DFT results

Calculations on monoclinic SnSi5N8 (No. 6) (shear strain of +2.25% between the [010] and [001] directions) with GFN1-xTB (tight binding) (remark: doubtful) yield an electron band mass of 1.20 mₑ. Calculations on rhombohedral Al4AsSb3 (No. 160) with r²SCAN yield an electron band mass of 0.14 mₑ. Calculations on BaAlGeH (P3m1) (+1.5% uniaxial strain along [0001], other dimensions held) with TASK yield an electron band mass of 0.45 mₑ. Calculations on tetragonal Mg2CuInSe4 (No. 82) (at a pressure of 6 GPa) with GGA-PBEsol yield an electron band mass of 0.13 mₑ. With LDA, we obtain for BaPbTeO6 (P312) an electron band mass of 0.43 mₑ. With GLLB-SC, we obtain for K2NiF4-type rubidium tetrafluorozincate (No. 139) an electron band mass of 0.64 mₑ. With rev-vdW-DF2, we obtain for stibnite antimony trisulfide (shear strain of +2.25% between the [001] and [010] directions) an electron band mass of 0.43 mₑ. Calculations on Sc3GaAl2N6 (Cm) (-0.8% uniaxial strain along [001]) with BLYP yield an electron band mass of 0.83 mₑ. Calculations on 2H-strontium nickelate (+2.4% (11-20) biaxial strain, out-of-plane dimension fixed) with HSE (remark: doubtful) yield an electron band mass of 1.32 mₑ. Calculations on orthorhombic C5H5BrClN (No. 29) (at a pressure of 1.5 GPa) with rVV10 yield an electron band mass of 2.85 mₑ. With GLLB-SC, we obtain for monoclinic HfZrTi2O8 (No. 8) (-2.4% (001) biaxial strain, out-of-plane dimension fixed) an electron band mass of 1.21 mₑ. With r²SCAN, we obtain for ZrTi3O8 (Pm) an electron band mass of 4.50 mₑ. Calculations on monoclinic Sr2AuAsO6 (No. 12) ((010) biaxial strain, ε = +1.5%) with r²SCAN yield an electron band mass of 3.64 mₑ. Calculations on monoclinic indium oxide (No. 12) with PBEsol+D3(BJ) yield an electron band mass of 0.11 mₑ. In experiments on In2O3 (Ia-3), the electron mass is 0.3 m_e (crystalline). Calculations on tetragonal CdSiN2 (No. 122) (+2.4% (001) biaxial strain, out-of-plane dimension fixed) with HSE yield an electron band mass of 0.31 mₑ. Calculations on double perovskite Sr2CoNbO6 (No. 225) with r2SCAN+SOC (remark: doubtful) yield an electron band mass of 0.53 mₑ.